Simulation summary

Within r²SCAN, wurtzite-structure AlN containing 16.7 at.% calcium and 16.7 at.% hafnium relative to total cations ((0001) layer biaxially strained by +1%, one Al₃₂Ca₈Hf₈N₄₈ quasirandom cell, no configurational averaging) (remark: not checked against measurements) is found to have a static dielectric constant in the c-plane, strain-clamped of 9.83 and a static relative permittivity εr along c at constant strain of 13.13.
Within GGA-PBEsol, Mg₂Ni₃P (space group R3̄m) (r2SCAN-relaxed structure) is found to have a ballistic-limit conductance per cross-sectional area, current crossing the (0001) plane of 1.01 ×10¹⁵ S/m², a ballistic-limit conductance per cross-sectional area, current crossing the (101̄0) plane of 0.551 ×10¹⁵ S/m², a ballistic-limit conductance per cross-sectional area, current crossing the (112̄0) plane of 0.542 ×10¹⁵ S/m² and a ballistic-limit conductance per cross-sectional area, current crossing the (101̄1) plane of 0.601 ×10¹⁵ S/m².
A Ga atom (neighbours O at 1.86, 1.91, 1.92, 1.92 and 2.09 Å; nearest metal Ga at 2.85 Å; 3.89 Å from the defect) at an O vacancy (charge +1; the missing O was bonded to 3 Ga; nearest metals Ga at 1.6 Å, Ga at 2.8 Å, Ga at 2.9 Å, Ga at 3.2 Å and Ga at 3.3 Å) in amorphous form of Ga₂O₃ was studied in r²SCAN (remark: a learned potential made the glass; this form is never the stable one in HSE06), where its Ns↑ − Ns↓ in the atom's PAW sphere equals 0.001 electrons, its p-orbital spin population in the atom's PAW sphere equals 0.000 electrons and its local d spin magnetization in the PAW sphere equals 0.000 electrons.
Within DD-PBE0 on HSE06 geometries, a Ti-on-Hf substitution in m-hafnium oxide (charge -2, spin 1, about C1 symmetry, nucleus: Hf with 7 O at 1.97 to 2.29 Å, 3.92 Å from the atom with the most spin) is found to have a local spin population from Voronoi analysis of 0.009 electrons.
Within optB88-vdW//rev-vdW-DF2, the reaction WOF4(g) + 5/3 Si3H8(g) → WSi2(s) + 2 SiF2(g) + SiO(g) + 20/3 H2(g) (remark: this method missed its lab check, putting depositions too far uphill) is found to have a ΔE_elec of reaction of 0.09 eV, a Gibbs free energy of reaction at 200 °C and 1 bar partial pressure of each gas of -4.11 eV, a Gibbs free energy of reaction at 300 °C and 1 bar partial pressure of each gas of -4.90 eV and a Gibbs free energy of reaction at 400 °C and 1 bar partial pressure of each gas of -5.70 eV.
Within HSE06//r²SCAN+rVV10, an isolated Cu adatom on F-covered Si(111) (F bound 1:1 to the top-layer Si atoms) (remark: the same calculation in r2SCAN+rVV10 missed its lab check on barriers; the adatom is metastable, as it's lower once it enters or rearranges the surface; the program warned about an electronic state; may depend on the cell and k-mesh; an idealized termination) is found to have an Ed (hopping, easiest direction) of 0.040 eV.
Within ωB97M-V/SMD//B3LYP-D4, the aqueous reaction with reactants Si(OH)₃(NHBH₂) and HF and products BH₂(NH₂) and SiF(OH)₃ (solutes in molecular (undissociated) form, 1 M in pure water, implicit solvation only) (remark: ωB97M-V favors borates' fluorination far too much, to judge by measurements; the continuum hydrates HF too weakly) is found to have a change in Gibbs energy on reaction at 25 °C of -91.5 kJ mol⁻¹ and an electronic reaction energy ΔE of -85.7 kJ mol⁻¹.
Within harmonic transition-state theory on rev-vdW-DF2, the reaction HCHO* → HCO* + H* on Ir(111) precovered with 3.9 CH per nm² (1.03 nm² cell) (remark: this method missed its lab check on clean surfaces' barriers; the saddle is mainly another motion than the bond's breaking) is found to have a log10 k_fwd (s⁻¹) at 200 °C of 11.7, a log10 k_fwd (s⁻¹) at 300 °C of 11.9, a log10 k_fwd (s⁻¹) at 400 °C of 12.0 and a lg(k_rev/s⁻¹) at 300 °C, site-normalised, unit coverages of 5.7.
tetragonal (P42/nmc) Hf₀.₅Zr₀.₅O₂ co-doped with Y on 6.25% and Gd on 6.25% of the cation sites, with compensating vacancies on 3.12% of the O sites (zero external stress, random alloy modelled by one Hf₁₄Zr₁₄Y₂Gd₂O₆₂ SQS) was studied in HSE (remark: not checked against measurements; the tetragonal cell is distorted, and is tetragonal only on average; nearer to cubic than to tetragonal; 4f levels left out), where its calculated band gap (counting any defect levels) equals 5.7 eV.
Within GGA-PBEsol, gallium nitride (space group P6₃mc) (B4 structure, compression ∥ [101̄0], uniaxial stress state) is found to have a compressive Cauchy stress at a compressive strain of 0.8% of 2.29 GPa, a compressive Cauchy stress at a compressive strain of 2% of 5.70 GPa, a compressive Cauchy stress at a compressive strain of 4% of 11.3 GPa, a compressive Cauchy stress at a compressive strain of 6% of 16.8 GPa, a compressive Cauchy stress at a compressive strain of 8% of 21.8 GPa and a compressive Cauchy stress at a compressive strain of 10% of 26.4 GPa.
A Zn atom (bonded to 4 O; 3.77 Å from the defect) at an O vacancy (charge +2; the missing O was bonded to 2 Ga and 1 Zn; nearest metals Ga at 2.1 Å, Zn at 2.4 Å, Zn at 3.1 Å, Ga at 3.2 Å and Zn at 3.5 Å) in amorphous In-Ga-Zn oxide (In:Ga:Zn = 1:1:2) was studied in r²SCAN (remark: such values missed their lab check; a learned potential made the glass), where its ⁶⁷Zn NQCC (C_Q) equals 14.4 MHz and its electric field gradient asymmetry parameter equals 0.86.
an O vacancy near the interface of amorphous HfO2 on amorphous InGaZnO4 (1.4 Å into the amorphous InGaZnO4 from interface 1, at a site bonded to 1 Ga + 2 Zn) was studied in HSE (remark: one site in one model; a metastable level; the glass itself may hold the carrier; includes a wider rearrangement of the stack; the carrier is trapped on other atoms nearby; not converged with the cell's size; this method missed its lab check), where its (+1/0) charge transition level above the VBM of amorphous InGaZnO₄ equals 2.62 eV, its EC − Et (+1/0, a-InGaZnO₄) equals 0.00 eV, its (+1/0) charge transition level above the VBM of amorphous HfO₂ equals 2.36 eV and its EC − Et (+1/0, a-HfO₂) equals 3.19 eV.
Within r²SCAN, Ag impurity at the Σ5 (310)[001] symmetric tilt grain boundary in face-centered cubic Rh (one solute per 0.91 nm² of boundary area) (remark: this method missed its lab check) is found to have a solute binding energy at the most stable site relative to a substitutional site in bulk Rh, negative if bound of -0.75 eV.
the gas-phase reaction B(SiCl3)Cl2 → BCl2 + SiCl3 was studied in a collision-limit estimate on ωB97M(2)//PBE0-D3(BJ) (remark: not checked against measurements), where its common logarithm of an upper bound on the high-pressure-limit rate constant in s⁻¹ at 200 °C equals -22.1, its common logarithm of an upper bound on the high-pressure-limit rate constant in s⁻¹ at 300 °C equals -15.0 and its common logarithm of an upper bound on the high-pressure-limit rate constant in s⁻¹ at 400 °C equals -10.0.
Within RPBE//rev-vdW-DF2, CH₃NH(ads) → CH₂NH(ads) + H(ads) on CoSi(100) with mixed Co/Si termination is found to have a forward activation barrier from the adsorbed reactant of 1.02 eV.
Within r²SCAN+rVV10, the reaction O-H* + AsH3 → O-AsH2* + H2 on methyl-terminated amorphous SiO₂ with residual OH (2.8 Si-CH₃ and 1.4 OH per nm²), a model of SiOCH (1.45 nm² supercell) (remark: one patch of a glass that a learned potential made; the slab may have a lower form) is found to have an interatomic distance across the newly formed As–O bond in the relaxed product of 1.80 Å.